Calculated properties

crystal	space group	system	method	remark	result
Al4PAsSb2	R3m, #160	-	DFT (PBE)	-	bulk modulus 59 GPa
(100) Nb2WRuN3 surface	Imm2, #44	6.3 Å slab	DFT (PBEsol)	-	calculated band gap 0.00 eV
Na7Al3O8	P-1, #2	neutral Na monovacancy (site 4 of 7), 36-site supercell	DFT (PBEsol)	-	net spin moment of the cell 1 μB; largest spin moment on one atom 0.190 μB
Si2CGe	Pm, #6	neutral Ge monovacancy (site 1 of 2), 32-atom supercell, referenced to the pure elements	DFT (PBE)	doubtful: it includes the strain energy of another functional's geometry	defect formation energy 0.84 eV
KCNS	Pbcm	Ca substituting for K, 25% Ca	mBJ	-	calculated widest gap near the Fermi level 4.158 eV; calculated gap between filled and empty levels 0.000 eV
HfZr3Au6In6	I-42m, #121	-	DFT (PBE)	-	energy of formation -0.33 eV per atom
Ge2SiN4	I-42d	-	DFT (PBE)	-	lattice constant a 6.787 Å; lattice constant c 6.660 Å
LiF2H	R-3m, #166	O-on-F substitution, site fraction 1/16	DFT (PBE)	-	lattice constant a 3.038 Å; lattice constant c 13.35 Å; mean distance from the doped site to its nearest neighbour 1.040 Å; change in volume per atom 0.742 %
LiC	Immm, #71	Ga-on-C substitution, site fraction 1/16	DFT (r2SCAN)	-	calculated widest gap near the Fermi level 1.005 eV; calculated gap between filled and empty levels 0.963 eV
HfSTe	P3m1, #156	freestanding sheet, number of layers: 2	PBE+D3(BJ)	-	mean distance to the nearest neighbour 2.653 Å; height between the outermost atoms 9.495 Å; mean spacing of the layers 6.266 Å
Ag2GeS3	Cm, #8	neutral Ge monovacancy, 36-atom supercell, referenced to the pure elements	DFT (PBEsol)	-	defect formation energy 2.31 eV
(110) chalcopyrite CuInTe2 surface	-	4.4 Å slab	DFT (PBEsol)	-	surface energy 0.33 J/m²
TaTi3Si4	Pmmm, #47	Hf-on-Ti substitution (site 2 of 3), doped with 16.7% hafnium	DFT (r2SCAN)	-	density of states within about 0.4 eV of the Fermi level 0.513 states/eV per atom
α-NaHg	-	Cd-on-Na substitution (14-fold site), doped with 25% cadmium	DFT (PBE)	doubtful	change in volume per atom -3.656 %
(11-20) C3Si surface	R3m, #160	5.7 Å slab	PW91	-	calculated band gap 0.48 eV
(11-20) BaCd2Sb2 surface	P-3m1, #164	7.3 Å slab	MACE-MPA-0 (machine-learned potential)	-	surface energy 0.44 J/m²
(010) Ga5AlAs6 surface	Cm, #8	12.2 Å slab	HSE06@PBE	-	electron affinity 3.77 eV
(0001) rhombohedral Bi surface	-	11.6 Å slab	DFT (PBEsol)	doubtful	density of states within about 0.2 eV of the Fermi level 0.105 states/eV per atom
LaYTa2O8	P2	-	DFT (PBE)	-	energy of formation -3.26 eV per atom
(11-20) PdPtSbI surface	P3m1, #156	8.5 Å slab	DFT (PBEsol)	-	work function 4.68 eV
Mg2BeZn2S5	R3m, #160	Sb-on-S substitution (next to 1 Be and 3 Zn), site fraction 1/20	DFT (r2SCAN)	doubtful: the moment doesn't fit the electron count, so bands are partly filled on this k-mesh	net spin moment of the cell 0.778 μB; largest spin moment on one atom 0.113 μB
CdZn5O6	P3m1, #156	neutral O monovacancy (site 6 of 6), 36-atom supercell, referenced to the pure elements	MACE-MPA-0 (machine-learned potential)	-	defect formation energy 4.35 eV
Sb2SeTe2	R3m, #160	Ti-on-Sb substitution (next to 3 Se and 3 Te), site fraction 1/14	r2SCAN+D3(BJ)	-	net spin moment of the cell 1.001 μB; largest spin moment on one atom 0.831 μB
WMoGe2Si2	Amm2	(010) surface, 7.0 Å film	DFT (PBE)	-	work function 4.32 eV